| formula | functional | remark | activation barrier from the adsorbed reactant [eV] | energy of the transition state relative to the gas-phase reactant [eV] |
|---|---|---|---|---|
| Ru(10-15): cyclo[CH(CH2CH3)CH2CH2CH2CH2CH2]* → cyclo[C(CH2CH3)CH2CH2CH2CH2CH2]* + H* | r2SCAN+rVV10//rev-vdW-DF2 | the same calculation in rev-vdW-DF2 missed its lab check | 0.64 | -0.84 |